Calculated properties

- corundum (aluminum oxide), aluminum-site carbon (CAl), charge 0, spin 1/2, about C3 symmetry, nucleus: Al with 6 O at 1.86 to 1.96 Å, 5.72 Å from the atom with the most spin, mean of 3 alike: DD-PBE0 on HSE06 geometries quadrupole coupling eQVzz/h of ²⁷Al 1.88 MHz, net spin on the atom (in its Voronoi cell) 0.001 electrons
- wurtzite aluminum nitride, nitrogen-site phosphorus (PN), charge +3, spin 1/2, about C1 symmetry, nucleus: Al with 4 N at 1.87 to 1.91 Å, 4.97 Å from the atom with the most spin: DD-PBE0 on HSE06 geometries (remark: a lower, rearranged state exists) quadrupole coupling eQVzz/h of ²⁷Al -3.66 MHz, net spin on the atom (in its Voronoi cell) 0.007 electrons